DFT results

Si27C18O45H54 model of porous organosilicate glass (SiCOH) with two methyls for every three silicon atoms, one HF molecule, single-cell bottleneck, center-to-nearest-atom distance 2.25 Å in the pristine glass, closest approach 2.40 Å between F and H; r2SCAN+rVV10 (remark: the glass is a bond-switching model; the top is approximate, as no saddle converged); hop distance over the barrier: 3.7 Å; max. net displacement of a matrix atom in the diffusion jump: 0.7 Å; Em of that single hop from its higher-energy site (coarser settings): 0.20 eV; activation energy for that single hop out of the deeper well (coarser computational settings): 0.26 eV